In3Al4P4Sb3 [R3m]; MACE-MPA-0 (machine-learned potential); elastic constant C44: 15.06 GPa; Poisson's ratio (Hill average): 0.356; Vickers hardness (empirical estimate): 2.938 GPa; longitudinal speed of sound in a polycrystal: 4.524 km/s; transverse speed of sound in a polycrystal: 2.138 km/s; elastic Debye temperature: 241.0 K
Sc3TiPd12 [P-3m1]; SevenNet-0 (machine-learned potential); elastic constant C44: 23.56 GPa; Poisson's ratio (Hill average): 0.397; longitudinal speed of sound in a polycrystal: 4.429 km/s; transverse speed of sound in a polycrystal: 1.834 km/s; elastic Debye temperature: 245.5 K
YGa2AlN4 [I-4]; SevenNet-l3i5 (machine-learned potential); elastic constant C44: 83.44 GPa; Poisson's ratio (Hill average): 0.333; longitudinal speed of sound in a polycrystal: 6.720 km/s; transverse speed of sound in a polycrystal: 3.359 km/s; elastic Debye temperature: 476.9 K
HfGeO4 [I4_1/amd]; MACE-MPA-0 (machine-learned potential); elastic constant C44: 74.19 GPa; Poisson's ratio (Hill average): 0.329; longitudinal speed of sound in a polycrystal: 6.399 km/s; transverse speed of sound in a polycrystal: 3.232 km/s; elastic Debye temperature: 473.1 K
Zr2RhCu3Al2 [P3m1]; PET-OMat-S (machine-learned potential); elastic constant C44: 50.82 GPa; Poisson's ratio (Hill average): 0.319; longitudinal speed of sound in a polycrystal: 5.434 km/s; transverse speed of sound in a polycrystal: 2.804 km/s; elastic Debye temperature: 371.9 K
Rb2KCu3As2 [R-3m]; MACE-MPA-0 (machine-learned potential); elastic constant C44: 6.66 GPa; Poisson's ratio (Hill average): 0.383; longitudinal speed of sound in a polycrystal: 2.550 km/s; transverse speed of sound in a polycrystal: 1.111 km/s; elastic Debye temperature: 123.7 K
RhPdBi [P4/nmm]; SevenNet-l3i5 (machine-learned potential) (remark: doubtful: the cell is unstable against strain in DFT); elastic constant C44: 13.98 GPa; Poisson's ratio (Hill average): 0.414; longitudinal speed of sound in a polycrystal: 3.535 km/s; transverse speed of sound in a polycrystal: 1.355 km/s; elastic Debye temperature: 170.6 K
MgNiC2 [P4/nmm]; GGA-PBEsol; elastic constant C44: 50.08 GPa; Poisson's ratio (Hill average): 0.302; longitudinal speed of sound in a polycrystal: 7.489 km/s; transverse speed of sound in a polycrystal: 3.987 km/s; elastic Debye temperature: 611.7 K
MnNi4Ge6 [I-42m]; SevenNet-l3i5 (machine-learned potential); elastic constant C44: 24.29 GPa; Poisson's ratio (Hill average): 0.380; longitudinal speed of sound in a polycrystal: 4.531 km/s; transverse speed of sound in a polycrystal: 1.995 km/s; elastic Debye temperature: 270.1 K
FeNi3S4 [P-43m]; GGA-PBEsol; elastic constant C44: 23.01 GPa; largest spin moment on one atom: 0.647 μB; Poisson's ratio (Hill average): 0.280; longitudinal speed of sound in a polycrystal: 4.455 km/s; transverse speed of sound in a polycrystal: 2.464 km/s; elastic Debye temperature: 324.4 K
Y2Ta2Rh3 [R-3m]; MACE-MPA-0 (machine-learned potential); elastic constant C44: 34.94 GPa; Poisson's ratio (Hill average): 0.304; longitudinal speed of sound in a polycrystal: 3.521 km/s; transverse speed of sound in a polycrystal: 1.867 km/s; elastic Debye temperature: 223.5 K
RuZn4Cd2 [I4/mmm]; MACE-MPA-0 (machine-learned potential); elastic constant C44: 56.57 GPa; Poisson's ratio (Hill average): 0.286; longitudinal speed of sound in a polycrystal: 4.374 km/s; transverse speed of sound in a polycrystal: 2.394 km/s; elastic Debye temperature: 306.1 K
La2Rh3Cd [R-3m], fixed La2Rh3Zn cell; PET-MAD-S 1.6 (machine-learned potential); elastic constant C44: 44.97 GPa; Poisson's ratio (Hill average): 0.352; longitudinal speed of sound in a polycrystal: 4.482 km/s; transverse speed of sound in a polycrystal: 2.140 km/s; elastic Debye temperature: 269.0 K
PtNi2Si4 [R-3m]; GFN1-xTB (tight binding); elastic constant C44: 30.09 GPa; Poisson's ratio (Hill average): 0.352; longitudinal speed of sound in a polycrystal: 4.326 km/s; transverse speed of sound in a polycrystal: 2.067 km/s; elastic Debye temperature: 279.1 K
Mg2ZrGeO6 [R3]; rigid-ion Morse (force field); elastic constant C44: 113.5 GPa; Poisson's ratio (Hill average): 0.284; longitudinal speed of sound in a polycrystal: 8.530 km/s; transverse speed of sound in a polycrystal: 4.683 km/s; elastic Debye temperature: 706.6 K
Zr2Fe2In [P4/mbm]; MACE-MPA-0 (machine-learned potential); elastic constant C44: 65.47 GPa; Poisson's ratio (Hill average): 0.276; longitudinal speed of sound in a polycrystal: 4.455 km/s; transverse speed of sound in a polycrystal: 2.478 km/s; elastic Debye temperature: 316.9 K